When trigonal TlFe3O6 (P312) (element: Fe) is calculated with PBEsol+U+V, the average linear-response Hubbard U is 6.74 eV, the mean linear-response V (metal–ligand) is 1.14 eV and the d-orbital contribution to the valence band maximum from PBEsol+U+V is 15 %.
We ran evGW0 on tetragonal Rb2SnBr5Cl (I4mm) and found that its calculated energy band gap is 3.49 eV.
When orthorhombic PdICl (P21212) is calculated with rev-vdW-DF2, the average volume per atom is 28.7 Å^3/atom.
We ran DFT (PBE) on tetragonal PuGa2Al2 (I4/mmm) and found that its E_f is -0.31 eV per atom.